{"formula": "SrLaAgIn", "sg": "F-43m", "xc": "DFT-r2SCAN", "density of states within about 0.2 eV of the Fermi energy [states/eV per atom]": 0.705, "average Fermi velocity [10⁵ m/s]": 4.234}